{"compound": "Ti2WAl5", "space_group": "P4/mmm", "method": "EAM (force field)", "remark": "without LO-TO splitting", "ω_max(Γ) [cm⁻¹]": 290}
{"compound": "VC2", "space_group": "P6/mmm", "system": "on the lattice of VB2", "method": "GGA-PBEsol", "remark": "without LO-TO splitting", "ω_max(Γ) [cm⁻¹]": 397}